Simulation summary

## ScPt₂Zn in Fm3̄m, No. 225
r2SCAN results
heat of formation: -0.99 eV/atom

## La₄AlGa₃O₁₂ in P1̄, No. 2
PBEsol results
heat of formation: -2.93 eV/atom

## Hf₂TaWS₈ in P3m1, No. 156
LDA results
heat of formation: -1.46 eV/atom

## Ag₂P₂Se₇ in C2/m, No. 12
WC results
remark: doubtful: it includes the strain energy of another functional's geometry
heat of formation: 0.20 eV/atom

## PbHgSe2 in P3m1
PET-MAD-S 1.6 (machine-learned potential) results
heat of formation: -0.44 eV/atom

## Cs₂Hg₂Te₃ in C2/m, No. 12
r2SCAN results
heat of formation: -0.69 eV/atom

## ZnBeSeTe in P3m1, No. 156
MACE-MPA-0 (machine-learned potential) results
heat of formation: -0.51 eV/atom

## ZrNb₂Si₃Ge₃ in C2, No. 5
SOGGA11 results
heat of formation: -0.48 eV/atom

## Fe₂CoPt₃ in Cmmm, No. 65
PET-OMat-S (machine-learned potential) results
heat of formation: -0.20 eV/atom

## ZrW2Se4Te2 in P3m1
HSE06 results
remark: doubtful: it includes the strain energy of another functional's geometry
heat of formation: -0.59 eV/atom

## Ca₂Cu₃As in R3̄m, No. 166
PBEsol results
heat of formation: -0.30 eV/atom

## Ca₂PdAu₃Ga₂ in P3m1, No. 156
vdW-DF3-opt2 results
remark: doubtful: it includes the strain energy of another functional's geometry
heat of formation: -0.65 eV/atom

## Au₄Ag₃CdIn in P1̄, No. 2, P1̄ atomic arrangement with 100% mixed pairs
PET-OMat-S (machine-learned potential) results
heat of formation: -0.13 eV/atom

## Y₄AsP₂Sb in Imma, No. 74, Imma atomic arrangement with 46% mixed pairs
r2SCAN results
heat of formation: -1.72 eV/atom

## Mg₅STe₄ in Imm2, No. 44
PBEsol results
heat of formation: -0.92 eV/atom

## LaPdIn in P-6m2
RPA@r²SCAN results
heat of formation: -0.69 eV/atom

## Mn5C3 in I4/mcm
MACE-MPA-0 (machine-learned potential) results
remark: doubtful: it relaxed to a cell whose proportions differ from the given one's by over 8%
heat of formation: 0.06 eV/atom

## LaAgS in P4/nmm, No. 129
r2SCAN results
heat of formation: -1.18 eV/atom

## Cu₂ZnCl₄ in I4̄2m, No. 121
r2SCAN results
heat of formation: -0.90 eV/atom

## Zr₃NbFe₂ in P4/mmm, No. 123
HSE06 results
heat of formation: 0.22 eV/atom

## LiInC in P6₃/mmc, No. 194
PBEsol results
heat of formation: 0.67 eV/atom

## Cs₄AuH₃ in Fmmm, No. 69, Fmmm atomic arrangement
r2SCAN results
heat of formation: -0.25 eV/atom

## Zr6VCrMn8 in I4/mmm
PBEsol results
remark: doubtful
heat of formation: -0.02 eV/atom

## Pd₅ZnSb in P4/mmm, No. 123
PBEsol results
heat of formation: -0.39 eV/atom